monoclinic SrRuO3(0 0 1) (C2/m), Sr termination above O | r2SCAN | tensile surface stress averaged over directions 1.7 N/m
orthorhombic La2RhAu(1 0 0) (Amm2), a half layer of LaRh termination above LaAu | r2SCAN | tensile surface stress averaged over directions 0.9 N/m